* SnO2 (P42/nmc): PBE+U effective mass of electrons 0.14 m_0 [experimental value: SnO2 (P42/mnm): electron mass = 0.3 m_e (density-of-states)]
* Sc2Se2Te, sheet, isotropic in-plane strain of -1.5%: GLLB-SC effective mass of electrons 0.51 m_0
* GaY2BN4 (Pmm2, No. 25): rev-vdW-DF2 effective mass of electrons 0.19 m_0
* Ca3AsCl3 (Pm-3m, No. 221): AM05 effective mass of electrons 0.42 m_0
* NaSbF6 (Fm-3m, No. 225), -0.8% uniaxial deformation along [110]: DFT (r2SCAN) effective mass of electrons 0.95 m_0
* TaVSe5 (Pm, No. 6), under biaxial strain of -1% in the (001) plane: PBE+D3(BJ) (remark: doubtful: the gap is so narrow that the bands may be inverted) effective mass of electrons 1.50 m_0
* K2Hg3Ge2Se8 (C2): DFT-PBE effective mass of electrons 0.31 m_0
* Ba2ZrTiO6 (Fm-3m, No. 225), uniaxial [001] strain of +3%, laterally clamped: DFT (LDA) effective mass of electrons 0.59 m_0
* Sr2ScNbO6 (C2/c, No. 15): vdW-DF-cx (remark: doubtful) effective mass of electrons 0.73 m_0
* Cd2ZnCl6 (C2/m, No. 12): PBE+D3(BJ) effective mass of electrons 0.38 m_0
* YScGa4Al2N8 (I-4m2, No. 119): DFT-PBEsol effective mass of electrons 0.23 m_0
* RbLiTa2O6 (Fm-3m): DFT-PBEsol effective mass of electrons 0.39 m_0
* Al2YLuO6 (P3m1): DFT-PBEsol effective mass of electrons 0.37 m_0
* Li2TaNbO6 (Fm-3m), at 2.5 GPa: mBJ (remark: doubtful) effective mass of electrons 0.53 m_0
* ellisite (Tl3AsS3): DFT-PBEsol effective mass of electrons 0.31 m_0
* SrPbHf2O6 (P42/mcm, No. 132): mBJ effective mass of electrons 0.72 m_0
* MgSnO2 (P4/nmm, No. 129): rev-vdW-DF2 effective mass of electrons 0.38 m_0
* Na2La2Si3O10 (I4/mmm), -2.4% biaxial strain in the (001) plane: DFT (r2SCAN) effective mass of electrons 1.08 m_0
* HfZr3O8 (Amm2, No. 38): DFT-PBEsol effective mass of electrons 0.80 m_0
* MgPbO2 (P4mm, No. 99): DFT-PBE effective mass of electrons 0.58 m_0
* MgZnO2 (R-3m): PBE+rVV10L effective mass of electrons 0.28 m_0
* KAsO2 (R-3m, No. 166): RPBE effective mass of electrons 0.36 m_0
* BiOBr (Pnma, No. 62), under biaxial strain of +0.75% in the (001) plane: DFT (r2SCAN) effective mass of electrons 0.60 m_0
* HfSnGe2O8 (Cmm2, No. 35), under biaxial strain of -2.4% in the (010) plane: DFT (LDA) effective mass of electrons 0.30 m_0